Computed values

Nb₃Cu (Pm-3n) was studied in rVV10, where its V/N equals 17.1 Å3/atom. Within r2SCAN+D3(BJ)-ATM, AlAsS4 (I-4) is found to have a V/N of 23.5 Å3/atom. Within DFT (r2SCAN), LaRu2NiGa4 (R-3m) is found to have a V/N of 16.9 Å3/atom. Within DFT (r2SCAN), Sc3Ir2Cu (P2/m) is found to have a V/N of 16.8 Å3/atom. Ti4Ag3Au5 (Imm2) was studied in DFT (r2SCAN), where its V/N equals 17.3 Å3/atom. Within DFT (r2SCAN), YPtAg₂ (I4/mmm) is found to have a V/N of 18.8 Å3/atom. AgSbF₄ (P4/mmm) was studied in PET-MAD-S 1.6 (machine-learned potential), where its V/N equals 14.6 Å3/atom. Within DFT (r2SCAN), ZrTi₄Co (P4/mmm) is found to have a V/N of 16.8 Å3/atom.